AgAl9CuIr in P4mm, No. 99 by rSCAN => N(E) within ~0.4 eV of EF 0.321 states/eV per atom
Li2S7SrTa2 in I4/mmm, No. 139 by GGA-PBE (remark: doubtful: the average over energy may be far from the value at the Fermi level itself, and can even change the other way) => N(E) within ~0.4 eV of EF 0.153 states/eV per atom
CrC in I4/mmm, on the lattice of CrN by LDA => N(E) within ~0.4 eV of EF 1.027 states/eV per atom, largest local spin magnetic moment μ_spin 0.002 μB
Co9Cu5 in P3m1, No. 156 by r²SCAN => N(E) within ~0.4 eV of EF 0.668 states/eV per atom, spin polarisation of the electronic states near the Fermi level -59.06 %, largest local spin magnetic moment μ_spin 1.949 μB
Li2MnO8Ta3 in R3m, No. 160, +3% uniaxial strain along [0001] by GGA-PBEsol => N(E) within ~0.4 eV of EF 0.280 states/eV per atom, spin polarisation of the electronic states near the Fermi level 6.65 %, largest local spin magnetic moment μ_spin 4.167 μB, energy relative to the unstrained structure 3.376 meV/atom, uniaxial tensile stress (negative in compression) 3.573 GPa
BaCaMg2Zn2 in Amm2, No. 38, +2% biaxial strain in the (100) plane by GGA-PBE => N(E) within ~0.4 eV of EF 0.661 states/eV per atom, average in-plane normal stress (+ tensile, − compressive) 0.867 GPa
NbO8Ru3 in Cmmm, No. 65 by LDA => N(E) within ~0.4 eV of EF 0.547 states/eV per atom
Al4C6Ta3 in R-3m, No. 166 by GGA-PBEsol => N(E) within ~0.4 eV of EF 0.213 states/eV per atom, G_VRH 148.0 GPa, Young's modulus (Voigt–Reuss–Hill average) 366.3 GPa, single-crystal elastic constant C11 438.2 GPa, single-crystal elastic constant C12 150.1 GPa, single-crystal elastic constant C13 122.7 GPa
Al2Y3 in P42/mnm, No. 136, +2.4% uniaxial strain along [001] by GGA-PBEsol => N(E) within ~0.4 eV of EF 1.193 states/eV per atom
Al2NiRu in P4mm, No. 99, +0.5% uniaxial strain along [001] by TPSS => N(E) within ~0.4 eV of EF 0.452 states/eV per atom, energy relative to the unstrained structure 0.239 meV/atom, uniaxial tensile stress (negative in compression) 1.309 GPa
FeZnTe2 in P-4m2 by rev-vdW-DF2 (remark: doubtful) => N(E) within ~0.4 eV of EF 0.808 states/eV per atom
HfW2TiO8 in Pm, -2% uniaxial strain along [010] by GGA-PBEsol => N(E) within ~0.4 eV of EF 0.344 states/eV per atom, energy relative to the unstrained structure 4.599 meV/atom, uniaxial tensile stress (negative in compression) -6.325 GPa
fluorite-type SnO2 in Fm-3m by GGA-PBE (remark: doubtful) => N(E) within ~0.4 eV of EF 0.022 states/eV per atom
Y3Pt2Ga9 in Immm, +1% biaxial strain in the (100) plane, other dimensions held by GGA-PBEsol => N(E) within ~0.4 eV of EF 0.338 states/eV per atom
CuInNi in P3m1, No. 156 by GGA-PBE => N(E) within ~0.4 eV of EF 0.500 states/eV per atom
LiPdPt3 in P21/m, No. 11 by LDA => N(E) within ~0.4 eV of EF 0.856 states/eV per atom
Nb7Co6 in R-3m by r²SCAN => N(E) within ~0.4 eV of EF 1.029 states/eV per atom
Co2GePd2Si in Pm, No. 6, on the lattice of Co2Ni2SiGe by GGA-PBE => N(E) within ~0.4 eV of EF 0.624 states/eV per atom
Re2MoO9 in Cmmm, on the lattice of W2MoO9 by GGA-PBE (remark: doubtful) => N(E) within ~0.4 eV of EF 0.307 states/eV per atom
Au4BiIn7 in Amm2, No. 38, +1.6% biaxial strain in the (100) plane by optB88-vdW => N(E) within ~0.4 eV of EF 0.368 states/eV per atom
C8Hf5Nb3 in P4/mmm, No. 123, +1.5% biaxial strain in the (100) plane, other dimensions held by LDA => N(E) within ~0.4 eV of EF 0.255 states/eV per atom
WMoSi4 in Cmme by optB88-vdW => N(E) within ~0.4 eV of EF 0.131 states/eV per atom
Pt4Si4TiZr3 in Pm, No. 6, +1% biaxial strain in the (001) plane by r²SCAN (remark: doubtful: the average over energy may be far from the value at the Fermi level itself, and can even change the other way) => N(E) within ~0.4 eV of EF 0.299 states/eV per atom
Hf2S2SeTe in Cm, No. 8, +1.5% shear strain between [010] and [100] by rev-vdW-DF2 => N(E) within ~0.4 eV of EF 0.185 states/eV per atom, energy relative to the unstrained structure 0.252 meV/atom, τ_shear 0.220 GPa
MoWO4 in Pc, on the lattice of HfWO4 by r²SCAN => N(E) within ~0.4 eV of EF 0.642 states/eV per atom
Ga4GeTe8 in C2/m, No. 12 by PBE+D3(BJ) => N(E) within ~0.4 eV of EF 0.250 states/eV per atom
ScSn2 in I41/amd by LDA => N(E) within ~0.4 eV of EF 0.500 states/eV per atom
NbTe in P63/mmc, No. 194 by GGA-PBEsol => N(E) within ~0.4 eV of EF 0.721 states/eV per atom
HfTaNb4N6 in Pm, -1.2% uniaxial strain along [010] by r²SCAN => N(E) within ~0.4 eV of EF 0.273 states/eV per atom, energy relative to the unstrained structure 2.658 meV/atom, uniaxial tensile stress (negative in compression) -6.616 GPa
Ba2Ge4Ni5 in C2/m, No. 12, -1.6% biaxial strain in the (010) plane by rev-vdW-DF2 => N(E) within ~0.4 eV of EF 0.588 states/eV per atom
Ga4Hg4SSe7 in P3m1, No. 156, on the lattice of In4Ga4SSe7 by r2SCAN+D3(BJ) => N(E) within ~0.4 eV of EF 0.414 states/eV per atom
N3NbTaV in P3m1, No. 156, at 8 GPa by revPBE => N(E) within ~0.4 eV of EF 0.291 states/eV per atom